Simulation summary

With HSE06, we obtain for the Mg-H pair (Mg_{Al}–H_{i}) in α-Al2O3 (R-3c) (charge +1, spin 1/2, about C1 symmetry, nucleus: Al with 6 O at 1.84 to 2.05 Å, 1.99 Å from the atom with the most spin) (remark: this charge is never the stable one; the isotropic part lacks core polarization) a ²⁷Al isotropic hyperfine coupling constant of -12.8 MHz and an axial part b of the aluminum-27 hyperfine interaction (A∥ = A_iso + 2b) of 0.95 MHz.